Q: What does RPBE on rescaled r2SCAN geometries give for Cl bound to the W vacancy in tungsten nitride (WN) (Pm3̄m) (Cl next to 3 W and 7 N, host N displaced off the lattice sites) (remark: not checked against measurements; the lowest interstitial has a host atom off its site, which may take a high barrier to reach; in the undisturbed crystal it would dissolve less, bind to vacancies much more strongly and perhaps move faster)?
A: The interstitial Cl–vacancy binding energy without zero-point correction (positive = attractive) is 3.90 eV and the E_b(Cl–vacancy) for interstitial Cl (positive = bound, incl. r²SCAN ZPE) is 3.90 eV.